GeP (germanium phosphide) in P3̄m1, trigonal, sheet, 2-layer slab; HSE06+D3(BJ); IP 5.31 eV
rutile VO2 in P42/mnm, (101) surface, 4.8 Å film; HSE06 (remark: doubtful); IP 6.30 eV
Ga3AlBAs5 in Cm, (010) surface, 3.9 Å film; HSE06; IP 5.79 eV
LuBiO₃ (100) surface in Pnma, orthorhombic, 9.1 Å slab; r2SCAN+D3(BJ); IP 5.68 eV
CaPS₃ in R3̄, rhombohedral, sheet, 3-layer slab; SCAN+rVV10; IP 7.13 eV
Ga4N3As in Cm, (010) surface, 8.4 Å film; LDA; IP 5.15 eV
Ga₂Al₃As₄Sb (010) surface in Imm2, orthorhombic, 4.1 Å slab; LDA; IP 5.06 eV
CsRbTe₃ (110) surface in Cmc2₁, orthorhombic, 20.5 Å slab; TASK; IP 3.93 eV